First-principles data

DFT-r2SCAN gives orthorhombic Sr(HF2)2 (#70) an electrons per atom (filled shells, H 1s) of 0.3, a band centre from the valence band top (filled shells, H 1s) of -4.83 eV, an electrons per atom (filled shells, F 2p) of 5.7 and a band centre from the valence band top (filled shells, F 2p) of -1.05 eV. r²SCAN+rVV10 gives monoclinic Ba2Sr2Sb3 (#12) an electrons per atom (filled shells, Ba 5p) of 6.0, a band centre from the valence band top (filled shells, Ba 5p) of -13.53 eV, an electrons per atom (filled shells, Sb 5s) of 1.8, a band centre from the valence band top (filled shells, Sb 5s) of -7.94 eV, an electrons per atom (filled shells, Sb 5p) of 4.8 and a band centre from the valence band top (filled shells, Sb 5p) of -1.10 eV.